CsRbCdBe₂O₄ (Cm)
functional: DFT-r2SCAN
enthalpy of formation: -1.91 eV atom⁻¹

SrPdSi (P6₃/mmc)
functional: DFT-r2SCAN
enthalpy of formation: -0.70 eV atom⁻¹

Mg2PdSi2 (P4/mbm)
functional: mBEEF
enthalpy of formation: -0.36 eV atom⁻¹

PdGa₂F₆ (Fm-3m)
functional: SevenNet-l3i5 (machine-learned potential)
enthalpy of formation: -1.46 eV atom⁻¹